Within rev-vdW-DF2, the decomposition of adsorbed COH into adsorbed OH and adsorbed C on Al/Cu-terminated θ-CuAl2(101) is found to have a d_TS(C-O), breaking bond of 1.91 Å, a magnitude of the TS imaginary frequency with the slab atoms held fixed of 339 cm^-1, a net Bader charge on the adsorbate in the activated complex of -2.51 e and a ZPE correction to E_a,fwd of -0.04 eV.
Within rev-vdW-DF2, breakdown of CH3OH already adsorbed on Hf/N-terminated HfN(100) into CH3* and OH* is found to have a d_TS(C-O), breaking bond of 1.93 Å, a magnitude of the TS imaginary frequency with the slab atoms held fixed of 523 cm^-1, a net Bader charge on the adsorbate in the activated complex of -0.46 e and a ZPE correction to E_a,fwd of -0.16 eV.